Computed values

3C-SiC, hydrogen at an interstitial site next to a missing carbon atom, 3C polytype, charge +1, Cs but nearly C2v symmetry, atom: the defect's H, with 2 Si as neighbours by r²SCAN -> Einstein wavenumber ν̃_E in the stiffest direction with the remaining atoms held fixed 1474 cm^-1, Einstein-oscillator wavenumber ν̃_E for one atom vibrating along its second-stiffest axis in an otherwise rigid lattice 945 cm^-1, Einstein wavenumber along the softest principal axis (all other atoms fixed) 890 cm^-1
zinc-blende InP [F-43m], C on P's site next to Cd on In's site, charge -1, C3v symmetry, atom: the defect's C, with 3 In and 1 Cd as neighbours by r²SCAN (remark: a nearby empty level may soften the modes too much; may depend on the cell's size and k-points) -> Einstein wavenumber ν̃_E in the stiffest direction with the remaining atoms held fixed 519 cm^-1, Einstein-oscillator wavenumber ν̃_E for one atom vibrating along its second-stiffest axis in an otherwise rigid lattice 518 cm^-1, Einstein wavenumber along the softest principal axis (all other atoms fixed) 316 cm^-1
h-BN, nitrogen-on-boron antisite next to an aluminum substitutional on boron, at the measured lattice, charge +2, C1 symmetry, atom: the defect's N, with 3 N as neighbours by HSE06 -> Einstein wavenumber ν̃_E in the stiffest direction with the remaining atoms held fixed 1203 cm^-1
sapphire (Al<sub>2</sub>O<sub>3</sub>), nitrogen substitutional on oxygen next to a carbon substitutional on oxygen, charge +2, C1 symmetry, atom: the defect's N, with 1 C, 4 Al and 1 O as neighbours by r²SCAN -> Einstein wavenumber ν̃_E in the stiffest direction with the remaining atoms held fixed 834 cm^-1, Einstein-oscillator wavenumber ν̃_E for one atom vibrating along its second-stiffest axis in an otherwise rigid lattice 736 cm^-1, Einstein wavenumber along the softest principal axis (all other atoms fixed) 579 cm^-1
MgO [Fm-3m], nitrogen substitutional on oxygen next to a nitrogen substitutional on oxygen, charge +2, D2h symmetry, atom: one of the defect's two N, with 1 N and 4 Mg as neighbours by r²SCAN -> Einstein wavenumber ν̃_E in the stiffest direction with the remaining atoms held fixed 939 cm^-1, Einstein-oscillator wavenumber ν̃_E for one atom vibrating along its second-stiffest axis in an otherwise rigid lattice 606 cm^-1, Einstein wavenumber along the softest principal axis (all other atoms fixed) 386 cm^-1
diamond cubic Si [Fd-3m], substitutional sulfur dopant next to a substitutional bismuth dopant, charge 0, Cs but nearly C3v symmetry, atom: the defect's S, with 3 Si as neighbours by RPBE at r2SCAN's lattice -> Einstein frequency along the stiffest axis (all other atoms fixed, 64-site supercell, single k-point) 277 cm^-1
monoclinic ZrO<sub>2</sub>, strontium substitutional on zirconium next to a chlorine substitutional on oxygen, charge +3, at a 3-fold site of O, C1 symmetry, atom: the defect's Cl, with 4 O, 3 Zr and 1 Sr as neighbours by r²SCAN -> Einstein wavenumber ν̃_E in the stiffest direction with the remaining atoms held fixed 464 cm^-1, Einstein-oscillator wavenumber ν̃_E for one atom vibrating along its second-stiffest axis in an otherwise rigid lattice 388 cm^-1, Einstein wavenumber along the softest principal axis (all other atoms fixed) 357 cm^-1, Einstein frequency along the stiffest axis (all other atoms fixed, 72-site supercell, single k-point) 477 cm^-1
rhombohedral perovskite LaAlO<sub>3</sub>, nitrogen substitutional on oxygen next to a nitrogen substitutional on oxygen, charge +2, C1 symmetry, atom: the other of the defect's two N, with 1 N, 1 Al and 2 La as neighbours by r²SCAN -> Einstein wavenumber ν̃_E in the stiffest direction with the remaining atoms held fixed 990 cm^-1, Einstein-oscillator wavenumber ν̃_E for one atom vibrating along its second-stiffest axis in an otherwise rigid lattice 556 cm^-1, Einstein wavenumber along the softest principal axis (all other atoms fixed) 490 cm^-1
ordered Hf<sub>0.5</sub>Zr<sub>0.5</sub>O<sub>2</sub> [Pc], scandium substitutional on hafnium next to a carbon substitutional on oxygen, polar orthorhombic phase, Hf and Zr in alternate (001) planes, charge +1, at a 3-fold site of O, C1 symmetry, atom: the defect's C, with 2 O, 1 Zr, 1 Sc and 1 Hf as neighbours by r²SCAN (remark: the structure may be metastable in r2SCAN; the ground state's spin is unsure) -> Einstein wavenumber ν̃_E in the stiffest direction with the remaining atoms held fixed 800 cm^-1, Einstein-oscillator wavenumber ν̃_E for one atom vibrating along its second-stiffest axis in an otherwise rigid lattice 666 cm^-1, Einstein wavenumber along the softest principal axis (all other atoms fixed) 428 cm^-1
bixbyite In2O3 [Ia-3], F on O's site next to Si on In's site, charge +2, C1 symmetry, atom: the defect's Si, with 4 O as neighbours by r²SCAN -> Einstein wavenumber ν̃_E in the stiffest direction with the remaining atoms held fixed 595 cm^-1, Einstein-oscillator wavenumber ν̃_E for one atom vibrating along its second-stiffest axis in an otherwise rigid lattice 578 cm^-1, Einstein wavenumber along the softest principal axis (all other atoms fixed) 506 cm^-1
cubic diamond (C), substitutional oxygen dopant next to a substitutional nitrogen dopant, charge -1, Cs symmetry, atom: the defect's O, with 2 C as neighbours by r²SCAN -> Einstein wavenumber ν̃_E in the stiffest direction with the remaining atoms held fixed 952 cm^-1, Einstein-oscillator wavenumber ν̃_E for one atom vibrating along its second-stiffest axis in an otherwise rigid lattice 750 cm^-1, Einstein wavenumber along the softest principal axis (all other atoms fixed) 455 cm^-1